According to r²SCAN-D4//PBE0-D3(BJ), the gas-phase reaction [IrCl(cod)]2 → 2 IrCl(cod) (cod: 1,5-cyclooctadiene) (remark: not checked against measurements) has a dissociation enthalpy at 298 K of 235.0 kJ/mol. According to PBE0-D3(BJ), the gas-phase reaction [SnI2]2 → 2 SnI2 has a dissociation enthalpy at 298 K of 114.0 kJ/mol and a reaction entropy at 298 K and 1 bar of 180 J/(mol K). According to PBE0-D3(BJ), the gas-phase reaction [AlH2(NEtMe)]2 → 2 AlH2(NEtMe) (remark: not checked against measurements) has a dissociation enthalpy at 298 K of 234.4 kJ/mol and a reaction entropy at 298 K and 1 bar of 219 J/(mol K). According to CCSD(T)//PBE0-D3(BJ), the gas-phase reaction [AlH2(NMe2)]2 → 2 AlH2(NMe2) (remark: not checked against measurements) has a dissociation enthalpy at 298 K of 229.3 kJ/mol.